Q: What does r2SCAN give for Hf3GaN (space group Cmcm)?
A: The density is 12.60 g/cm³, the energy above competing phases is -46 meV/atom, the cohesive energy is 6.47 eV/atom and the states at Fermi level is 0.47 per eV per atom.

Q: What does r2SCAN give for Ba3Si4C6 (space group P6/mmm)?
A: The density is 4.10 g/cm³, the energy above competing phases is 52 meV/atom, the cohesive energy is 5.69 eV/atom and the states at Fermi level is 0.36 per eV per atom.

Task: estimate the r2SCAN result for Li6BaCa3P2N8 (space group P21/c).
Answer: density 3.10 g/cm³, energy above competing phases -6 meV/atom and cohesive energy 4.15 eV/atom

Task: estimate the r2SCAN result for Y2AlN3 (space group Pnma).
Answer: density 5.26 g/cm³, energy above competing phases 204 meV/atom and cohesive energy 6.01 eV/atom